Simulation summary

aqueous Si–N bond hydrolysis in the silicon nitride model cluster Si(NH2)3-N(SiH3)2 with assistance from H2PO4⁻, 3 added explicit waters, c(etchant) = 1 mol/L, along the associative path | ωB97M-V/SMD//B3LYP-D4 (remark: this method missed its lab check; in ωB97M-V/SMD it lies below a neighboring minimum, so is no barrier from that side) | free energy of the hydrogen-transfer transition state TS2 with respect to the isolated reactants at 25 °C 10.2 kJ/mol
0.5 ML O(3-fold hollow)/Mo(110)-(2×1), C atom (in C3H9Si; bonded to 3 H and Si; one of 3 alike) of reacted SiMe3(OEt) (split into C3H9Si (on O) and C2H5O (on Mo)), adsorption density 0.89 nm⁻² | RPBE ΔSCF on r2SCAN+rVV10 geometries (remark: not checked against measurements; other products may be lower) | core-level C 1s binding-energy shift (relative to C bonded to 3 H and Si in gaseous SiMe3(OEt), after adding the adsorbate-free surface's work function) -0.62 eV
AlMe3 adsorbed on amorphous Al2O3 with 7.2 OH per nm², intact molecule, surface coverage 0.90 nm^-2 | r2SCAN+rVV10 (remark: one small patch, and a learned potential made the glass; the surface is metastable, as it has a lower form; at best metastable, as a reacted form is lower in r2SCAN+rVV10; a bond of the surface opens) | minimum Al-O distance between adsorbate Al and surface O 1.90 Å | largest change in aluminum-carbon bond length on adsorption 0.041 Å
SiH2* dissociation into SiH* and H* on the Si-terminated C49-TiSi2(021) surface (a < c < b) | rev-vdW-DF2 (remark: this method missed its lab check) | activation barrier relative to the adsorbed reactant 0.20 eV
ZB InAs, Rh_In center, μ_i = μ_i(pure element) for every species | HSE (remark: a lower state may be missing; a hybrid suits this metal reservoir poorly; not checked against measurements) | formation energy with the Fermi level at midgap 1.53 eV | ground-state defect charge for E_F − E_V = E_g/2 1 e | defect formation energy ΔH_D,q (q = +1, E_F = E_V) 1.32 eV | defect formation energy ΔH_D,q (q = 0, E_F = E_V) 1.62 eV
tetragonal (P42/nmc) ZrO2 with Mg on 6.25% of the cation sites and compensating vacancies on 3.12% of the O sites, clamped to the polar phase's (111) plane at 0% biaxial strain, in its own lowest orientation, one quasi-random Zr30Mg2O62 cell | r2SCAN+rVV10 | crystallographic density 5.870 g cm⁻³ | effective polar optical phonon frequency 233 cm-1
3-hexyne adsorbed on Si(100)-(2×1), with one OH and one H on each dimer, and every OH on the same side of the row, intact molecule, surface coverage 0.85 nm^-2 | ωB97M-V//r2SCAN+rVV10 (remark: not checked against measurements; at best metastable, as a reacted form is lower in r2SCAN+rVV10) | adsorption energy, defined as E(adsorbate/surface) − E(surface) − E(free adsorbate) -0.62 eV
amorphous oxide with a metal composition of In:Ga:Zn = 1:1:2, O atom (bonded to 1 In, 1 Ga and 1 Zn; to 2 In, 1 Ga and 1 Zn without the defect; 2.19 Å from the defect) at an O vacancy (charge +2; the missing O was bonded to 1 In, 1 Ga and 2 Zn; nearest metals Zn at 1.7 Å, In at 2.3 Å, Ga at 2.5 Å, Zn at 3.1 Å and Zn at 3.3 Å) | HSE06 on r2SCAN geometries (remark: such values missed their lab check; a learned potential made the glass; includes a lasting rearrangement of the glass) | ¹⁷O C_Q 4.64 MHz
atomic F adsorbed on α-cristobalite SiO2(101) with 4.9 NH2 per nm², 0.61/nm² coverage | r2SCAN+rVV10 (remark: the surface is metastable, as it has a lower form; at best metastable, as a reacted form is lower in r2SCAN+rVV10) | net atoms-in-molecules (Bader) charge on the adsorbate -0.87 e | vacuum energy level shift on adsorption 0.06 eV | absolute net spin population of the adsorbate from Hirshfeld analysis 0.01 μ_B
interstitial Ni in amorphous CaMgSi2O6, in the 0 charge state, mean over the most stable site of each cell | PBEsol on r2SCAN geometries (remark: not checked against measurements; a learned potential made the glass) | E_sol vs. bulk Ni 2.22 eV | E_sol vs. isolated Ni atom -3.24 eV
cubic GaAs, H_i–V_As center, charge -1, spin 1/2, about C1 symmetry, nucleus: Ga with 4 As at 2.45 to 2.46 Å, 4.14 Å from the atom with the most spin | DD-PBE0 on HSE06 geometries (remark: this charge is never the stable one) | spin density integrated over the atom's Voronoi cell 0.028 electrons
dissociative electron attachment to gas-phase SH yielding H⁻ and S | r2SCAN-D4//ωB97X-D3(BJ) (remark: not checked against measurements) | thermodynamic threshold energy at 0 K 3.00 eV
Al in Fm-3m, (111) cleavage through a layer of substitutional Cd on Al sites, Cd areal density 3.63 nm⁻², i.e. 1 per 4 in-plane primitive cells, uncharged cell, interlayer spacing 2.30 Å at the cut | r²SCAN | unrelaxed separation energy at an opening displacement of 0.25 Å 0.134 J/m2 | unrelaxed separation energy at an opening displacement of 0.45 Å 0.344 J/m2 | unrelaxed separation energy at an opening displacement of 0.65 Å 0.564 J/m2 | unrelaxed separation energy at an opening displacement of 0.9 Å 0.802 J/m2 | unrelaxed separation energy at an opening displacement of 1.4 Å 1.140 J/m2 | unrelaxed separation energy at an opening displacement of 2.2 Å 1.410 J/m2
CaF(H2O)7⁺ (aq), dodecahedral, S = 0 | ωB97M-V/SMD//B3LYP-D4 with 12 explicit outer waters | total outer-water charge (IAO) 0.18 e
Sn(C3H4N2)(OH)(H2O)⁺ (aq), distorted trigonal pyramidal, singlet, ligand bound by 1 ring N, protonated at ring N; ligand, in any protonation state: imidazole | ωB97M-V/SMD//B3LYP-D4 with no outer waters | ε_HOMO -9.489 eV | LUMO energy (may be a diffuse state) 0.577 eV | solvation energy from a continuum solvent model -270.8 kJ/mol | dipole moment (origin at the center of mass) 7.16 D
β-Si3N4, Y_Si center, charge +1, spin 1, about Cs symmetry, nucleus: Y with 7 N at 2.20 to 2.91 Å, part of the defect, 4.05 Å from the atom with the most spin | HSE (remark: the isotropic part lacks core polarization) | ⁸⁹Y principal hyperfine coupling constant (smallest in magnitude) 0.09 MHz | ⁸⁹Y principal hyperfine coupling constant (intermediate in magnitude) 0.31 MHz | ⁸⁹Y principal hyperfine coupling constant (largest in magnitude) 0.34 MHz
TiO2 (anatase, 8 f.u.) with Ga on 2 of the Ti sites and 2 Li in interstitial positions, lowest in energy of the arrangements tried, relaxed to σ_ij = 0, P-1 space group, indexed on the ideal anatase cell with a ≤ b | r2SCAN+rVV10 (remark: not checked against measurements) | cell length a 3.797 Å | b 3.871 Å | cell length c 9.372 Å | V/Z 34.44 Å^3 | largest deviation of α, β or γ from 90° 0.2 °
a-Si2N2O, reaction Si-N + H2O → Si-OH + H-N of one molecule with one Si-N bond, at a typical 1.75 Å bond making Si–N–Si angles of 109° and 121°, target Si bonded to 4 N, leaving N to 3 Si | r2SCAN+rVV10 (remark: this method missed its lab check on reaction energies; a learned potential made the glass; the attacked bond doesn't fully break) | reaction energy ΔE referenced to the isolated molecule and the bare glass, negative if favorable 1.10 eV
the reactant complex of the gas-phase ligand exchange NiCp2 + AlCl3 → NiCpCl + AlCpCl2, triplet | r2SCAN-D4//ωB97X-D3(BJ) (remark: not checked against measurements) | H − H(separated reactants) at 298 K -38.2 kJ/mol
amorphous In-Ga-Zn oxide (In:Ga:Zn = 2:1:1), O atom (bonded to 3 In and 1 Ga at 2.07 to 2.21 Å), defect-free, quenched sample 4 | r²SCAN (remark: such values missed their lab check; a learned potential made the glass) | ¹⁷O C_Q 2.87 MHz | EFG asymmetry parameter η 0.73
one layer of AlTe, isostructural with monolayer GaSe, placed on one polar layer of α-In2Se3, 1×1 on 1×1 cells, the polar layer strained to fit, the polar layer's dipole towards GaSe-type AlTe, which lies on its fourfold side | r2SCAN+rVV10 (remark: not checked against measurements) | calculated band gap 1.28 eV
amorphous In-Ga-Zn oxide (In:Ga:Zn = 1:1:4), Zn atom (bonded to 5 O; to 4 O without the defect; 2.57 Å from the defect) at interstitial H (charge +1; as a hydroxyl; nearest metals Zn at 2.3 Å, Zn at 2.4 Å, Zn at 2.5 Å, Zn at 2.6 Å and In at 2.7 Å) | r²SCAN (remark: such values missed their lab check; a learned potential made the glass) | ⁶⁷Zn quadrupolar coupling constant C_Q 19.6 MHz | EFG asymmetry parameter η 0.74
Co at the Σ7 (0001) twist grain boundary in hcp Ru, substituting for Ru, 2.26 solute atoms per nm² | GGA-PBEsol (remark: the functionals differ on the solute's moment) | magnetic moment at the Co solute site 0.64 μ_B
amorphous oxide with a metal composition of In:Ga:Zn = 5:1:3, O atom (bonded to 2 In and 2 Zn; to 1 In and 2 Zn without the defect; 2.61 Å from the defect) at an O vacancy holding one H (charge +1; as H on metal; the missing O was bonded to 3 In and 1 Zn; nearest metals Zn at 1.6 Å, In at 2.1 Å, In at 2.6 Å, Zn at 3.0 Å and In at 3.0 Å) | LAK on r2SCAN geometries (remark: such values missed their lab check; a learned potential made the glass) | ¹⁷O C_Q -2.07 MHz
paired Gd_Hf and V_O at the 180° DW on (010) in o-HfO2 (Pca2_1), X_2^- mode changes sign across the DW, polar layers unshifted (locally Pbca), q = +1, pair at (0, 0, 0) and (0.25, -0.25, 0.25) in the nonpolar reference cell, O_3c site, 1 pair/53 Å² of DW, DW motion by O shifts across the cation plane | r2SCAN on r2SCAN+rVV10 geometries (remark: not checked against measurements) | domain-wall propagation barrier in the absence of the defect, at equal wall area 0.856 eV
the gas-phase dissociation RuF2(CO)4 → RuF(CO)4 + F | ωB97M-V//ωB97X-D3(BJ) (remark: not checked against measurements) | BDE at 0 K 3.99 eV
CH4 adsorbed on bare Cu2O(111), coverage 0.81 per nm², intact | RPBE-D3//r2SCAN+rVV10 (remark: distant slab atoms move, so it may depend on the cell's size; the surface is metastable, as it has a lower form) | adsorption energy, defined as E(adsorbate/surface) − E(surface) − E(free adsorbate) -0.27 eV
bixbyite In2O3 in Ia-3, As_i center, charge state +3, free-carrier scattering neglected | r2SCAN + T-matrix and Boltzmann transport (remark: this method missed its lab check on dopants that give free carriers; the defect's scattering is probably a little low; rough, as an atom is too loosely held to be harmonic) | lattice thermal conductivity at 300 K for a defect concentration of 1 × 10¹⁷ cm⁻³ 13.4 W/mK | phonon heat conductivity for 1 × 10¹⁸ defects per cubic centimetre at 300 K 12.8 W/mK | phonon thermal conductivity at 300 K and a defect density of 1 × 10¹⁹ cm⁻³ 10.3 W/mK | κ_ph (T = 300 K, N_def = 1 × 10²⁰ cm⁻³) 5.13 W/mK
wurtzite AlN in P63mc, Bi on Al's site, neutral | HSE | d(Bi–N) for the 3 closest N atoms 2.19 Å | force constant k of the Bi–N stretch (3 nearest N atoms) 11.3 eV/Å² | interatomic distance r(Bi–N) to the 4th closest N atom 2.48 Å | bond-stretching force constant k between Bi and its 4th closest N atom 2.7 eV/Å²
amorphous oxide of In and Ga in the atomic ratio 1:1, O atom (bonded to 1 In and 2 Ga; 3.88 Å from the defect) at interstitial H (charge -1; as H on metal; nearest metals Ga at 1.7 Å, In at 2.0 Å, Ga at 2.7 Å, In at 3.3 Å and In at 3.3 Å) | r²SCAN (remark: such values missed their lab check; a learned potential made the glass; usually not the lowest form at this charge) | ¹⁷O C_Q 5.89 MHz | EFG asymmetry parameter η 0.42
amorphous oxide with a metal composition of In:Ga:Zn = 3:2:1, O atom (bonded to 2 In, 1 Ga and 1 Zn at 1.88 to 2.27 Å), pristine, quenched model 2 | r²SCAN (remark: such values missed their lab check; a learned potential made the glass) | ¹⁷O C_Q 4.63 MHz | EFG asymmetry parameter η 0.68
an extra N atom in amorphous Ta36Si14N50, in one cell, at the most stable site, with nearby atoms Si 1.72, Ta 2.01, Ta 2.08, Ta 2.21 Å away, without zero-point energy | RPBE on rescaled r2SCAN geometries (remark: not checked against measurements; a learned potential made the glass) | solution energy per atom at the energetically most favourable site, relative to N2(g) -1.15 eV